First-principles data

orthorhombic HgAs₂(110) slab in Pna2₁, orthorhombic by DFT-r2SCAN => ionization potential (IP) 4.85 eV
tetragonal Li₂CuIn₂AlTe₆(110) slab in I4̄2d, tetragonal by DFT-r2SCAN => ionization potential (IP) 5.45 eV